DFT results

1. MgGaRhO₄ in P4₁22: r²SCAN electron mass m* in the basal (ab) plane 0.79 m_0, electron effective mass along c 19 m_0